First-principles data

With DFT-LDA, we obtain for monoclinic Cd3Sn3Se2Te4 (space group C2/m) a heat of formation of -0.3 eV per atom.
With GGA-PBEsol, we obtain for tetragonal TiVPd2Si4 (space group P4/mmm) a heat of formation of -0.5 eV per atom.
With RPA@r2SCAN, we obtain for tetragonal WMoPt2 (space group I4/mmm) a heat of formation of -0.2 eV per atom.
Calculations on triclinic Nb2N2SO (space group P-1) with r2SCAN+D3(BJ)-ATM yield a heat of formation of -1.4 eV per atom.
With PET-OMat-S (machine-learned potential), we obtain for tetragonal MgNbCo2 (space group P4/mmm) a heat of formation of -0.1 eV per atom.
With HSE, we obtain for LaAuCu4 (space group F-43m) a heat of formation of -0.3 eV per atom.
With GGA-PBEsol, we obtain for Ga4SiGeTe2 (space group I-4) a heat of formation of -0.1 eV per atom.
Calculations on NbAu6Ga (space group P4/mmm) with MACE-MPA-0 (machine-learned potential) yield a heat of formation of 0.0 eV per atom.
Calculations on monoclinic B8P3As4Sb (space group Pm) with HSE yield a heat of formation of -0.1 eV per atom.
With r2SCAN+D3(BJ)-ATM, we obtain for LaAuInGe2 (space group I-4m2) a heat of formation of -0.5 eV per atom.
With r2SCAN+SOC, we obtain for W3MoRh2 (space group Fmm2) (remark: doubtful: it includes the strain energy of another functional's geometry) a heat of formation of 0.2 eV per atom.
Calculations on tetragonal ReAlSn (space group P4/nmm) with PET-OMAD-S (machine-learned potential) yield a heat of formation of 0.0 eV per atom.